Simulation summary

Compound & Space group & System & Method & Formation enthalpy [eV/atom] \\
\hline
KCu$_2$S$_2$ & Pnnm & - & r2SCAN meta-GGA & -0.64 \\
Ca$_4$Ga$_2$As$_2$S$_3$ & P6$_3$/mmc & - & r2SCAN meta-GGA & -1.69 \\
NaZnNb$_3$O$_9$ & R-3 & - & r2SCAN meta-GGA & -2.62 \\
KBr$_2$F & Pmc2$_1$ & - & r2SCAN meta-GGA & -1.44 \\
NiCr$_2$Se$_3$S & Cm & - & r2SCAN meta-GGA & -0.73 \\
LuRh3CdIn & P3m1 & - & DFT (PBE) & -0.57 \\
hexagonal zirconium monophosphide & P6$_3$/mmc & - & DFT (PBEsol) & -1.49 \\
CsRbPtP$_2$ & Cmcm & - & r²SCAN+rVV10 & -0.67 \\
Ca$_2$CuPBr$_2$ & P6$_3$/mmc & - & r²SCAN+rVV10 & -1.63 \\
LaThBeSi3 & Pmm2 & - & r²SCAN+rVV10 & -0.68 \\
Pd2Be & I4/mmm & - & r2SCAN meta-GGA & -0.50 \\
Y$_3$Ru$_2$Si$_3$ & Cmcm & - & r2SCAN meta-GGA & -0.91 \\
LiI$_3$ & P-62c & - & r²SCAN+D4 & -0.61 \\
FePd5CuIn & P4/mmm & - & r2SCAN meta-GGA & -0.34 \\
Ti$_4$TaMo$_2$In & P4/mmm & no spin & r2SCAN meta-GGA & -0.12 \\
HfSeS & P3m1 & - & r²SCAN+rVV10 & -1.67 \\
LiCu$_3$O$_2$ & Ibam & - & HSE06 hybrid DFT & -0.87 \\
CsNbSe$_3$ & Cmc2$_1$ & - & r²SCAN+rVV10 & -1.17 \\
LiY$_2$Si$_2$ & P4/mbm & - & DFT (PBE) & -0.67 \\
AgMgF$_5$ & P2$_1$/m & - & r2SCAN meta-GGA & -2.28 \\
BaTa$_2$O$_3$(AsO$_4$)$_2$ & R32 & - & r2SCAN meta-GGA & -2.45 \\
YIrSi & F-43m & - & r2SCAN meta-GGA & -0.60 \\
Sc2Zr2MoTc7 & R3m & - & r2SCAN meta-GGA & -0.30 \\
ZnGaSnP$_3$ & Cc & - & HSE06 hybrid DFT & -0.34 \\